Simulation summary

With scalar-relativistic PBE0, we obtain for a single gas-phase pair of neutral C and Pt atoms (lowest state found, referenced to the free atoms) (remark: not checked against measurements; lacks spin-orbit coupling, which matters here) an interaction energy ΔE_int at 0.8 Å of 126.2 eV, an interaction energy ΔE_int at 0.9 Å of 69.69 eV, an interaction energy ΔE_int at 1 Å of 37.27 eV, an interaction energy ΔE_int at 1.1 Å of 18.25 eV, an interaction energy ΔE_int at 1.2 Å of 6.965 eV and an interaction energy ΔE_int at 1.3 Å of 0.332 eV. Calculations on bis(ethylcyclopentadienyl)ruthenium adsorbed on a full inhibitor layer of benzenethiol (bound by PhSH → C6H5* + S* + ½ H2; 1.9 per nm²), less one molecule per cell, on bare (0001) face of ruthenium (1.57 nm² supercell) with transition-state theory on r2SCAN+rVV10 (remark: not checked against measurements; the inhibitors move aside, over an unknown barrier; with estimated vibrations) yield an Arrhenius E_a for molecular desorption at 250 °C of 1.89 eV, a log10(A_des / s⁻¹) for molecular desorption at 250 °C of 18.5, a common logarithm of k_des in s⁻¹ for the molecularly adsorbed species leaving intact at 150 °C of -4.1, a common logarithm of k_des in s⁻¹ for the molecularly adsorbed species leaving intact at 250 °C of 0.3 and a common logarithm of k_des in s⁻¹ for the molecularly adsorbed species leaving intact at 350 °C of 3.2. With HSE06 (partly with r2SCAN force constants) + T-matrix and Boltzmann transport, we obtain for P_N in InN (charge state 0, defect concentration 1×10²⁰ cm⁻³, orientational average) (remark: the same calculation in r2SCAN missed its lab check) a relative lowering of the 300 K lattice thermal conductivity of 42 % and an increase in inverse thermal conductivity at room temperature of 5.4 m K/kW. Calculations on the F dopant at the O site of amorphous In-Ga-O with cation ratio In:Ga = 3:1 (n-type limit (E_F at the CBM), chemical potentials set by ½F2 and ½O2, original first shell of the O site: Ga at 1.85 Å, In at 2.17, 2.31 and 2.32 Å) with hybrid DFT (HSE06) (remark: a learned potential made the glass; not checked against measurements; one site in one model; includes a lasting rearrangement of the glass) yield an energy of formation for charge state -1 of 2.49 eV.